Simulation summary

PBEsol predicts that Br substituting for Se (next to 2 Cu and 3 Sc) in ScCuSe2 (space group P2/m) (6.25% Br) has a theoretical widest DOS gap near the Fermi level EF of 0.349 eV and a theoretical HOMO-LUMO gap of 0.000 eV.
r2SCAN+rVV10 predicts that YInAl2N4 (space group I-4) has a theoretical widest DOS gap near the Fermi level EF of 2.239 eV and a theoretical HOMO-LUMO gap of 2.239 eV.
optB88-vdW gives LiSr4B3N6 (space group #229) a theoretical widest DOS gap near the Fermi level EF of 2.106 eV and a theoretical HOMO-LUMO gap of 2.106 eV.
HSE06 predicts that a sheet of SrMg2I6 has a theoretical widest DOS gap near the Fermi level EF of 4.617 eV and a theoretical HOMO-LUMO gap of 4.617 eV.
HSE06@PBE gives AgTlGeF6 (space group #216) a theoretical widest DOS gap near the Fermi level EF of 5.225 eV and a theoretical HOMO-LUMO gap of 5.225 eV.
GW (G₀W₀@r2SCAN) gives Cd3Zn3TeS3Se2 (space group Cm) a theoretical widest DOS gap near the Fermi level EF of 1.820 eV and a theoretical HOMO-LUMO gap of 1.820 eV.
r2SCAN+D4 predicts that Cs2AgInCl6 (space group I4/mmm) has a theoretical widest DOS gap near the Fermi level EF of 1.584 eV and a theoretical HOMO-LUMO gap of 1.584 eV.
HSE06 predicts that BiSO (space group #139) has a theoretical widest DOS gap near the Fermi level EF of 1.102 eV and a theoretical HOMO-LUMO gap of 1.102 eV.
HSE06 predicts that V substituting for Gd (site 2 of 2) in Gd2O3 (space group Ia-3) (1 in 16) (remark: doubtful) has a theoretical widest DOS gap near the Fermi level EF of 3.594 eV. When undoped Gd2O3 (bixbyite, Ia-3) is measured, the band gap is 5.3 eV.
r2SCAN predicts that Ta substituting for Zr (site 2 of 2) in Zr3Ni4Bi2Sb2 (space group Fmm2) (1 in 9) has a theoretical widest DOS gap near the Fermi level EF of 0.609 eV and a theoretical HOMO-LUMO gap of 0.000 eV.
PBEsol predicts that Sr3Ca5LuAs6 (space group C2/m) (far pair) has a theoretical widest DOS gap near the Fermi level EF of 1.494 eV and a theoretical HOMO-LUMO gap of 0.000 eV.
HSE06 predicts that a neutral vacant S site (VS) (site 3 of 3) in Pb5S3SeTe (space group #44) (cell size N_atoms = 30) has a theoretical widest DOS gap near the Fermi level EF of 0.389 eV and a theoretical HOMO-LUMO gap of 0.389 eV.
r2SCAN predicts that a Sr-on-K substitution (SrK) in KHgC2N2I (space group #63) (1 out of 6) has a theoretical widest DOS gap near the Fermi level EF of 2.642 eV and a theoretical HOMO-LUMO gap of 0.000 eV.
r2SCAN predicts that Y substituting for Ca in BaCaS2 (space group P63/mmc) (1 in 8) has a theoretical widest DOS gap near the Fermi level EF of 2.326 eV and a theoretical HOMO-LUMO gap of 0.000 eV.
AM05+U gives tusionite (MnB2SnO6) a theoretical widest DOS gap near the Fermi level EF of 2.838 eV and a theoretical HOMO-LUMO gap of 2.838 eV.
CAM-B3LYP predicts that V substituting for Mo in ZnMoO4 (space group P21/c) (1 in 4) (remark: doubtful) has a theoretical widest DOS gap near the Fermi level EF of 5.498 eV. In the lab, undoped ZnMoO4 (wolframite, P2/c) shows a band gap of 3.22 eV.